DFT results

- BaThP2O8 in C2/c, Ge_{P}, 1 in 8: DFT-HSE06 calculated maximum bandgap in the neighbourhood of the Fermi energy 5.016 eV, calculated E_LUMO − E_HOMO 2.248 eV, net spin magnetization integrated over the cell 1 μ_B, largest local spin magnetic moment μ_spin 0.697 μ_B
- In3Al3As4Sb2 in P2, Mg_{In} (next to 2 As and 2 Sb), 1 in 6: DFT-HSE06 (remark: doubtful) calculated maximum bandgap in the neighbourhood of the Fermi energy 0.901 eV